Q: What does r²SCAN give for the (10-12)[1-210] symmetric tilt grain boundary in hcp Re?
A: The minimum Re–Re separation is 2.60 Å.